DFT results

r2SCAN predicts that a BaGeF6(10-10) slab in R-3 (F termination above F and F, from the bulk band edges) has an electron affinity (EA) of 2.54 eV.
r2SCAN predicts that the (010) surface of columbite-type MgV2O6 in Pbcn (ending in 2 O over 2 O, 2 O and MgV2, from the bulk band edges) has an electron affinity (EA) of 6.05 eV.
HSE06 predicts that the (001) surface of C4H4CdN4O6 in P21/c (ending in H (out of HO) over H (out of HN), N, C, N, CH (out of CHO), C, H, C, C, H, C, CHO, N, O, C, N, HN, HO, O, N, Cd, O, 2 O, O, Cd, N, O, HO, HN, N, C, O, N and CHO, from the bulk band edges) has an electron affinity (EA) of 3.26 eV.
r2SCAN gives a Zr2Ru3Sb2(01-15) slab in R3m (Zr termination above Ru and Sb, from the bulk band edges) an electron affinity (EA) of 2.54 eV.
HSE06 gives the (0001) surface of CaCuAs in P63/mmc (ending in half a plane of Ca over CuAs, from the bulk band edges) (remark: The ionisation energy lies outside the usual range, so it may be wrong) an electron affinity (EA) of 0.87 eV.
HSE06 predicts that a KAl2Br7(001) slab in P2_1/c (Al termination above Br, from the bulk band edges) has an electron affinity (EA) of 2.49 eV.
r2SCAN+rVV10 gives the (11-1) surface of Ag2TeSeS2 in Cc (ending in Ag0.5Se (out of AgSe) over Ag, from the bulk band edges) an electron affinity (EA) of 4.27 eV.
HSE06 predicts that a sulvanite-type Cu3VSe4(110) slab (half a layer of Cu2Se2 termination above CuVSe2, from the bulk band edges) has an electron affinity (EA) of 3.27 eV.
r2SCAN predicts that a Ca3ZnO4(111) slab in P4/mmm (CaO termination above CaO and ZnO, from the bulk band edges) has an electron affinity (EA) of 1.14 eV.
r2SCAN gives the (021) surface of PtGeSe in Pca21 (ending in Se over Pt, Se, half a plane of Ge, Pt and Se, from the bulk band edges) an electron affinity (EA) of 4.76 eV.
r2SCAN+rVV10 gives a Ba2Ge2Te5(010) slab in Pna2_1 (Te termination above Ge, Te, Ba, Ba and Te, from the bulk band edges) an electron affinity (EA) of 3.85 eV.
r2SCAN+rVV10 gives a C18H12Dy2O14(110) slab in P-1 (H (out of HO) termination above O (out of HO), half a layer of H, H (out of HO), O (out of HO) and 2 C, from the bulk band edges) (remark: 4f levels left out) an electron affinity (EA) of 3.69 eV.
r2SCAN gives an Ag6VF12(11-20) slab in R-3 (Ag termination above F and AgF, from the bulk band edges) an electron affinity (EA) of 6.13 eV.
r2SCAN predicts that the (101) surface of BaHf(PO4)2 in C2/m (ending in O over O and 2 O, from the bulk band edges) has an electron affinity (EA) of 2.19 eV.
HSE06 gives a Ge4SeS3(103) slab in Pm (GeSeS termination above Ge, from the bulk band edges) an electron affinity (EA) of 3.96 eV.
r2SCAN+U gives the (101) surface of Mn2GeO4 in Pbam (ending in O over O, from the bulk band edges) an electron affinity (EA) of 3.21 eV.
HSE06 gives the (100) surface of C11H10Cl2CuIN2S2 in P-1 (ending in H (out of CH) over S (out of CS), C (out of CH), H (out of CH), H, C, S, C (out of CS), C, C (out of CH) and H, from the bulk band edges) an electron affinity (EA) of 1.87 eV.
HSE06 gives a Ba2Ti3O8(110) slab in C2/m (O termination above O and BaTi, from the bulk band edges) an electron affinity (EA) of 1.44 eV.
r2SCAN predicts that a TlCuHfSe3(011) slab in Cmcm (Cu termination above Se, from the bulk band edges) has an electron affinity (EA) of 4.18 eV.
r2SCAN gives a perovskite CuSeO3(001) slab (O termination above 2 O, from the bulk band edges) an electron affinity (EA) of 5.04 eV.
HSE06 gives a perovskite BaZrS3(010) slab (BaS termination above S, from the bulk band edges) an electron affinity (EA) of 2.76 eV.
r2SCAN predicts that a LaTa3O9(010) slab in Pnma (half a layer of LaO3 termination above 2 O, from the bulk band edges) has an electron affinity (EA) of 3.28 eV.
r2SCAN+rVV10 predicts that a CdC6O4Cl2·3H2O(011) slab in C2/c (O (out of OH) termination above H (out of OH) and Cl, from the bulk band edges) has an electron affinity (EA) of 5.22 eV.
r2SCAN predicts that a Sn2OF5(11-1) slab in C2/m (F termination above F, F, Sn and F, from the bulk band edges) has an electron affinity (EA) of 6.60 eV.
r2SCAN predicts that an α-SrCN2(100) slab in Pnma (N termination above Sr, from the bulk band edges) has an electron affinity (EA) of 0.77 eV.
HSE06 gives a La3GaOS5(101) slab in Pnma (LaGaS2 termination above S, from the bulk band edges) an electron affinity (EA) of 4.15 eV.
HSE06 predicts that the (001) surface of Ge(TeO3)2 in P21/c (ending in O over Te, from the bulk band edges) has an electron affinity (EA) of 2.79 eV.
r2SCAN predicts that a SrZn2P2(10-12) slab in P-3m1 (P termination above Zn, from the bulk band edges) has an electron affinity (EA) of 3.21 eV.
r2SCAN+rVV10 predicts that the (11-1) surface of Ag2Ga2Te3S in C2 (ending in S over Ga, from the bulk band edges) has an electron affinity (EA) of 4.45 eV.
HSE06 predicts that a La4Cu6MnS10(1-13) slab in P-1 (2 S termination above La, from the bulk band edges) has an electron affinity (EA) of 2.51 eV.
r2SCAN predicts that a BiCuSF2(001) slab in Cmcm (half a layer of Cu termination above F, from the bulk band edges) has an electron affinity (EA) of 4.61 eV.
r2SCAN gives the (010) surface plane of gunningite (ZnSO4·H2O) (half a layer of Zn termination above 2 O, from the bulk band edges) an electron affinity (EA) of 3.02 eV.